Simulation summary

- TiTaN3 (space group Pnma): r2SCAN calculated density 9.50 g/cm^3, signed distance to the hull of all other phases (positive above) 141 meV atom⁻¹, crystal binding energy relative to isolated atoms 6.74 eV/atom, DOS at EF 0.05 per eV per atom
- BaRh2Si2 (space group C2/c): r2SCAN calculated density 6.38 g/cm^3, signed distance to the hull of all other phases (positive above) 73 meV atom⁻¹, crystal binding energy relative to isolated atoms 5.34 eV/atom, DOS at EF 0.46 per eV per atom
- NiVF4 (space group P2/c): r2SCAN+U calculated density 4.44 g/cm^3, signed distance to the hull of all other phases (positive above) 59 meV atom⁻¹
- CuMgMnPtSe4 (space group P3m1): r2SCAN+rVV10 calculated density 7.09 g/cm^3, signed distance to the hull of all other phases (positive above) 38 meV atom⁻¹, crystal binding energy relative to isolated atoms 4.02 eV/atom, DOS at EF 0.13 per eV per atom
- Ti2V2C7S8 (space group P3): r2SCAN calculated density 2.97 g/cm^3, signed distance to the hull of all other phases (positive above) 26 meV atom⁻¹, crystal binding energy relative to isolated atoms 5.81 eV/atom, DOS at EF 0.08 per eV per atom
- CdGaMoO4 (space group R3m): r2SCAN+U calculated density 6.50 g/cm^3
- Rb3Hg2 (space group Immm): r2SCAN calculated density 4.48 g/cm^3, signed distance to the hull of all other phases (positive above) 21 meV atom⁻¹, crystal binding energy relative to isolated atoms 0.81 eV/atom, DOS at EF 0.68 per eV per atom
- Ba3CaGeN4 (space group P-62c): r2SCAN calculated density 4.51 g/cm^3, signed distance to the hull of all other phases (positive above) 287 meV atom⁻¹, crystal binding energy relative to isolated atoms 3.96 eV/atom
- CoScVS4 (space group Imma): r2SCAN+rVV10 calculated density 3.59 g/cm^3, signed distance to the hull of all other phases (positive above) 58 meV atom⁻¹, crystal binding energy relative to isolated atoms 5.12 eV/atom, DOS at EF 0.06 per eV per atom
- Bi4As2Te3 (space group P-3m1): r2SCAN+D4 calculated density 7.95 g/cm^3, signed distance to the hull of all other phases (positive above) 49 meV atom⁻¹, DOS at EF 0.06 per eV per atom
- ZrTi2Ni3As (space group Pmm2): r2SCAN calculated density 7.39 g/cm^3, signed distance to the hull of all other phases (positive above) 42 meV atom⁻¹, crystal binding energy relative to isolated atoms 5.25 eV/atom, DOS at EF 0.33 per eV per atom
- Ba2CuInS4 (space group P21/m): r2SCAN calculated density 4.61 g/cm^3, signed distance to the hull of all other phases (positive above) 35 meV atom⁻¹, crystal binding energy relative to isolated atoms 4.29 eV/atom
- Mg2Ti3 (space group P-3m1): r2SCAN calculated density 3.35 g/cm^3, signed distance to the hull of all other phases (positive above) 38 meV atom⁻¹, crystal binding energy relative to isolated atoms 3.46 eV/atom, DOS at EF 0.63 per eV per atom
- Bi2PdHfO6 (space group P21/c): r2SCAN+rVV10 calculated density 9.39 g/cm^3, signed distance to the hull of all other phases (positive above) 23 meV atom⁻¹, crystal binding energy relative to isolated atoms 5.27 eV/atom
- yttrium monocarbide (space group I-42d): r2SCAN+rVV10 calculated density 5.24 g/cm^3, signed distance to the hull of all other phases (positive above) 116 meV atom⁻¹, crystal binding energy relative to isolated atoms 6.39 eV/atom, DOS at EF 0.27 per eV per atom
- ScHfSi (space group I4/mmm): r2SCAN calculated density 6.97 g/cm^3, signed distance to the hull of all other phases (positive above) 155 meV atom⁻¹, crystal binding energy relative to isolated atoms 5.62 eV/atom, DOS at EF 1.11 per eV per atom
- MgSc2ZrO6 (space group Ibca): r2SCAN calculated density 4.21 g/cm^3, signed distance to the hull of all other phases (positive above) 34 meV atom⁻¹, crystal binding energy relative to isolated atoms 6.86 eV/atom
- Nb4P3N (space group R3m): r2SCAN+rVV10 calculated density 6.84 g/cm^3, signed distance to the hull of all other phases (positive above) 93 meV atom⁻¹, crystal binding energy relative to isolated atoms 6.42 eV/atom, DOS at EF 0.24 per eV per atom
- Te2S5 (space group P2/c): r2SCAN+rVV10 calculated density 3.42 g/cm^3, signed distance to the hull of all other phases (positive above) 49 meV atom⁻¹, crystal binding energy relative to isolated atoms 2.86 eV/atom
- LaCu3O2(CO3) (space group C2/m): r2SCAN+rVV10 calculated density 5.25 g/cm^3, signed distance to the hull of all other phases (positive above) 95 meV atom⁻¹, crystal binding energy relative to isolated atoms 5.49 eV/atom
- CuIn3Si2 (space group P63/mmc): r2SCAN calculated density 5.49 g/cm^3, signed distance to the hull of all other phases (positive above) 228 meV atom⁻¹, crystal binding energy relative to isolated atoms 3.22 eV/atom, DOS at EF 0.41 per eV per atom
- Lu4O5 (space group Cc): r2SCAN calculated density 9.28 g/cm^3, signed distance to the hull of all other phases (positive above) 63 meV atom⁻¹, crystal binding energy relative to isolated atoms 7.01 eV/atom
- W2AuP3 (space group P-6m2): r2SCAN+rVV10 calculated density 11.13 g/cm^3, crystal binding energy relative to isolated atoms 5.57 eV/atom, DOS at EF 0.505 per eV per atom
- Ni2GaAlS5 (space group Pmma): r2SCAN+rVV10 calculated density 3.82 g/cm^3, signed distance to the hull of all other phases (positive above) 8 meV atom⁻¹, crystal binding energy relative to isolated atoms 4.36 eV/atom
- SrHoCuFeO5 (space group P4mm): r2SCAN+U calculated density 6.75 g/cm^3, signed distance to the hull of all other phases (positive above) 7 meV atom⁻¹
- In2TeSe5 (space group P1): r2SCAN+rVV10 calculated density 5.24 g/cm^3, signed distance to the hull of all other phases (positive above) 28 meV atom⁻¹, crystal binding energy relative to isolated atoms 3.06 eV/atom
- InCrS2 (space group P63/mmc): r2SCAN calculated density 4.82 g/cm^3, crystal binding energy relative to isolated atoms 3.72 eV/atom, DOS at EF 0.057 per eV per atom
- YCu5S4 (space group C2/m): r2SCAN+rVV10 calculated density 5.47 g/cm^3, signed distance to the hull of all other phases (positive above) 34 meV atom⁻¹, crystal binding energy relative to isolated atoms 4.48 eV/atom
- BaIrTe3 (space group C2/c): r2SCAN calculated density 6.92 g/cm^3, signed distance to the hull of all other phases (positive above) 182 meV atom⁻¹, crystal binding energy relative to isolated atoms 4.07 eV/atom, DOS at EF 0.14 per eV per atom
- ScInSe3 (space group F222): r2SCAN+rVV10 calculated density 5.29 g/cm^3, signed distance to the hull of all other phases (positive above) 53 meV atom⁻¹, crystal binding energy relative to isolated atoms 4.27 eV/atom
- Ga4O3 (space group R-3m): r2SCAN calculated density 5.24 g/cm^3, signed distance to the hull of all other phases (positive above) 261 meV atom⁻¹, crystal binding energy relative to isolated atoms 4.10 eV/atom, DOS at EF 0.17 per eV per atom
- Be2O(CN2) (space group P-4m2): r2SCAN calculated density 2.45 g/cm^3, signed distance to the hull of all other phases (positive above) 81 meV atom⁻¹, crystal binding energy relative to isolated atoms 5.91 eV/atom